{"formula": "a-InGaZnO (In:Ga:Zn = 2:1:2)", "case": "O atom (bonded to 4 In at 2.10 to 2.29 Å), pristine, quenched model 5", "xc": "r2SCAN with semicore states", "remark": "such values missed their lab check; a learned potential made the glass", "¹⁷O quadrupole coupling constant (C_Q) [MHz]": -2.81}